HSE06 ΔSCF predicts that a Si atom (bonded to 1 H at 1.47 Å and 3 O at 1.63 to 1.65 Å; 1.6 Å from the defect's centre; 2.6 Å into the amorphous SiO2 from the interface) at an O dangling bond (backed by one Si) (charge +1; 4.2 Å into the amorphous SiO2 from the interface) in a stack of SiO2 on (111) silicon (remark: atoms' shifts narrowly missed their lab check; one small model of the interface; atoms move off their sites; the defect has rebonded away from its first site; the frozen core made Si's shifts 12% too large in test molecules; not converged with the cell's size) has a Si 2p core-level shift relative to the same atom in the defect-free structure of 1.68 eV. r2SCAN ΔSCF on HSE06 geometries gives a Si atom (bonded to 1 F at 1.64 Å and 4 O at 1.68 to 1.74 Å; bonded to the added F; 2.4 Å into the amorphous SiO2 from the interface at the Si face (0001) of 4H-SiC) at a regular C-C bond with added F (charge -1; 0.2 Å into the 4H-SiC from the interface at the Si face (0001) of 4H-SiC) in a stack of SiO2 on the polar faces of 4H-SiC (model 4) (remark: atoms' shifts narrowly missed their lab check; one small model of the interface; the passivant doesn't stay bonded at the defect; the frozen core made Si's shifts 12% too large in test molecules; includes this model's interface dipole) a shift in the silicon 2p core-electron binding energy from its mean inside the pristine 4H-SiC of 1.75 eV.